Computed values

Calculations on Co$_{15}$VTe$_{8}$O$_{24}$F$_{16}$ (P1, triclinic) with r2SCAN+U yield a shear modulus of 43 GPa and a Young's modulus of 111 GPa. Calculations on the titanium nitride Ti$_{19}$N$_{20}$ (Cmmm, orthorhombic) with DFT (r2SCAN) yield a density of 5.27 g/cm³, an energy above competing phases of 48 meV/atom, a cohesive energy of 6.60 eV/atom and a states at Fermi level of 0.38 per eV per atom. Calculations on a (103) slab of cesium potassium yttrium hydride Cs$_{2}$KYH$_{6}$ (P4/mmm, tetragonal) with DFT (r2SCAN) yield a surface energy of 0.2 J/m2. Calculations on LiTaO2 (P63/mmc) with r2SCAN+rVV10 yield an energy of formation of -2.6 eV/atom. With r2SCAN+U, we obtain for AlVO$_{4}$ (aluminium orthovanadate) (P3$_{1}$21, trigonal) a bulk modulus of 13 GPa. With DFT (r2SCAN), we obtain for CdSiAs$_{2}$ (cadmium silicon diarsenide) (Pna2$_{1}$, orthorhombic) a calculated least direct gap of 1.22 eV. When CdSiAs2 (chalcopyrite, I-42d) is measured, the band gap is 1.55 eV (at Γ). Calculations on MnRhB2 (P21/c) with DFT (r2SCAN) yield a density of 8.02 g/cm³, an energy above competing phases of 101 meV/atom, a cohesive energy of 5.61 eV/atom and a states at Fermi level of 0.45 per eV per atom. With r2SCAN+rVV10, we obtain for In$_{3}$CdAs$_{3}$Te (R3m, rhombohedral) an energy of formation of -0.3 eV/atom. Calculations on Ca$_{4}$KP$_{2}$Br$_{3}$ (R$\bar{3}$m, rhombohedral) with DFT (r2SCAN) yield a shear modulus of 21 GPa and a Young's modulus of 52 GPa. With r2SCAN+rVV10, we obtain for the cadmium zinc telluride CdZnTe$_{2}$ (I$\bar{4}$2d, tetragonal) a volume of 31 Å³/atom. With DFT (r2SCAN), we obtain for the Co-Ni-Sn compound Co$_{4}$Ni$_{3}$Sn$_{7}$ (P6/mmm, hexagonal) a net moment of 0.0 μB/atom. With r2SCAN+U, we obtain for Fe$_{2}$Ba$_{2}$As$_{4}$O$_{11}$ (I4/mcm, tetragonal) a shear modulus of 35 GPa and a Young's modulus of 88 GPa. Calculations on ReTa$_{3}$Sb$_{12}$O$_{32}$ (P1, triclinic) with DFT (r2SCAN) (remark: the magnetic order is undecided) yield a largest atomic moment of 0.84 μB and a magnetisation of 0.04 T. Calculations on a (110) slab of potassium tantalum niobium oxide K$_{2}$TaNbO$_{6}$ (P4/mmm, tetragonal) with DFT (r2SCAN) yield a surface energy of 1.2 J/m2. With r2SCAN+rVV10, we obtain for BaCa4Te5 (P63/mmc) a shear modulus of 24 GPa and a Young's modulus of 61 GPa. Calculations on a (100) slab of Ni$_{3}$Ge$_{2}$Si (P2$_{1}$/c, monoclinic) (slab: large) with DFT (r2SCAN) yield an adsorption energy of H by r2SCAN of -0.19 eV, an adsorption energy of O by r2SCAN of 0.70 eV and an adsorption energy of H less that of O by r2SCAN of -0.89 eV. With DFT (r2SCAN), we obtain for Ni$_{6}$Ge$_{2}$Si (P$\bar{6}$2m, hexagonal) a shear modulus of 55 GPa and a Young's modulus of 150 GPa. With DFT (PBEsol), we obtain for the barium osmium oxide Ba$_{2}$OsO$_{6}$ (Fm$\bar{3}$m, cubic) a calculated least direct gap of 1.15 eV. With RPBE, we obtain for a (10$\bar{3}$) slab of ruthenium niobium oxide RuNbO$_{4}$ (P2$_{1}$/c, monoclinic) an adsorption energy of H by RPBE of -0.62 eV. With hybrid DFT (HSE06), we obtain for WO$_{3}$ (tungstia) (P31m, trigonal) a net moment of 0.0 μB/atom. Calculations on Si9O17 (Immm) with DFT (r2SCAN) yield a density of 1.87 g/cm³, an energy above competing phases of 45 meV/atom and a cohesive energy of 6.39 eV/atom. Calculations on the magnesium cadmium zinc sulfide MgCdZn$_{2}$S$_{4}$ (P$\bar{4}$m2, tetragonal) with DFT (r2SCAN) yield a density of 3.79 g/cm³, an energy above competing phases of 26 meV/atom and a cohesive energy of 3.28 eV/atom. Calculations on the Rh-Au-Al compound Rh$_{3}$Au$_{2}$Al$_{4}$ (I4/mmm, tetragonal) with DFT (r2SCAN) yield a net moment of 0.0 μB/atom. With DFT (r2SCAN), we obtain for the tungsten silicide W$_{3}$Si (P4/nmm, tetragonal) a net moment of 0.0 μB/atom. Calculations on a (110) slab of Sc-Ni-Cu compound ScNi$_{3}$Cu$_{2}$ (P2$_{1}$3, cubic) with DFT (r2SCAN) yield a surface energy of 2.0 J/m2. With DFT (r2SCAN), we obtain for La2Ni2Zn (Immm) a net moment of 0.0 μB/atom. Calculations on the H interstitial in Ni-Fe-Ga compound Ni$_{2}$FeGa (P4/mmm, tetragonal) with DFT (r2SCAN) yield a change of the cell's net moment with one H atom added of -1.92 μB. Calculations on pyrochlore ytterbium digermanate with DFT (r2SCAN) (remark: the magnetic order is undecided) yield a largest atomic moment of 0.91 μB, a magnetisation of 0.20 T and a lead of parallel spins over the best other order of 1 meV per magnetic atom. With DFT (r2SCAN), we obtain for the Fe-Rh-Zn compound FeRh$_{2}$Zn (I4/mmm, tetragonal) a density of 10.21 g/cm³, an energy above competing phases of 21 meV/atom, a cohesive energy of 4.63 eV/atom and a states at Fermi level of 0.39 per eV per atom. With DFT (r2SCAN), we obtain for Nb3Zn (P4/nmm) a net moment of 0.0 μB/atom. With r2SCAN+rVV10, we obtain for Si$_{9}$Se$_{2}$ (P$\bar{4}$m2, tetragonal) a volume of 22 Å³/atom. Calculations on Pd$_{8}$Rh$_{9}$Mn$_{4}$Mg$_{12}$Sr$_{2}$ (P$\bar{3}$m1, trigonal) with r2SCAN+rVV10 yield an energy of formation of -0.5 eV/atom.